LC-ωPBE-D3(BJ)/SMD//B3LYP-D4 run on the aqueous cleavage of the Si-O bond of Si(OH)2-O in the ring Si(OH)2O(SiH2O)2 (a cluster model of strained SiO2) by HF with H3PO4, 3 further explicit waters, etchant at 1 mol/L, its parts already together, associative path (remark: this method missed its lab check) finished: G(reactant complex) − G(separated reactants) at 25 °C = 29.0 kJ mol⁻¹, G_rel of the 1st TS (forming Si–F bond, 25 °C, zero at separated reactants) = 52.1 kJ mol⁻¹, ΔG(INT) vs. separated reactants (adduct, 25 °C) = 32.4 kJ mol⁻¹, Gibbs free energy ΔG at 25 °C of the second transition state, in which the Si–O bond breaks and H is transferred, referenced to infinitely separated reactants = 41.1 kJ mol⁻¹, Gibbs free energy change from the separated reactants to the product complex at 25 °C = -5.0 kJ mol⁻¹
ωB97M-V/SMD//B3LYP-D4 run on Si-C scission of SiF3-CH2F by OH⁻ in water, modelling a low-k film before or after plasma exposure, 3 further explicit waters, etchant at 1 mol/L, associative path (remark: this method missed its lab check) finished: G(reactant complex) − G(separated reactants) at 25 °C = 28.4 kJ mol⁻¹, ΔG(INT) vs. separated reactants (adduct, 25 °C) = -83.8 kJ mol⁻¹, Gibbs energy of TS II relative to the separated reactants, Si–O bond formation, Si–C bond cleavage and H transfer, 25 °C = 52.6 kJ mol⁻¹, Gibbs free energy change from the separated reactants to the product complex at 25 °C = -185.3 kJ mol⁻¹